[DFT-r2SCAN] Mo3PtSe3STe4 in Cm: theoretical density = 7.401 g cm⁻³, nearest-neighbor distance averaged over all atoms = 2.533 Å, length of lattice vector a = 12.58 Å, unit cell dimension b = 7.261 Å, length of lattice vector c = 7.496 Å, β (conventional cell) = 124.2 degrees
[r2SCAN+rVV10] Ti2MnRh2CuGa2 in P-4m2, No. 115, neutral Rh antisite on the Cu site, 32-atom cell: near-Fermi-level density of states (DOS, window half-width ≈ 0.4 eV) = 0.353 states/eV per atom
[DFT-PBEsol] Cr3Rh4 in C2/m, No. 12: atomic volume = 12.6 Å³ per atom
[HISS] HCuTlSeO5 in P21/m, No. 11, Sn incorporated on the Tl sublattice, 1 in 4 (remark: not the ground state): computed largest spacing between adjacent energy levels near the Fermi level = 2.856 eV, computed energy gap between occupied and unoccupied states = 0.382 eV, total spin moment per cell = 3 μB, maximum local spin moment = 0.813 μB